Computed values

Ru<sub>2</sub>AlGe (ruthenium aluminum germanide) (Pmma) by r2SCAN meta-GGA => shortest Ru–Ge distance 2.51 angstrom, shortest Ru–Al distance 2.59 angstrom